Calculated properties

## isolated Au adatom at the A-type step (square microfacet) of Re(0001)
r2SCAN+rVV10 results
distance to the nearest Re atom (at the step's foot): 2.73 Å
Bader charge (at the step's foot): -0.47 e
magnitude of its Hirshfeld spin moment (at the step's foot): 0.00 μB